| Formula | Symmetry | Case | Functional | Remark | ΔE_sub [eV] |
|---|---|---|---|---|---|
| La2BaTe4 | No. 63 | Sb_Te (next to 2 Ba and 2 La), 1 out of 16 | r²SCAN | - | 2.3 |
| AgAuMg2Ba | No. 107 | Y_Ba, 1 out of 5 | r²SCAN+SOC | doubtful: it includes the strain energy of another functional's geometry | 0.2 |
| ZrHfC | No. 156 | N_C, 1 out of 9 | HSE06 | - | -1.8 |
| Ga2AlP3 | P3m1 | In substituting for Al (site 1 of 2), 1 in 8 | LDA | doubtful: it includes the strain energy of another functional's geometry | 0.9 |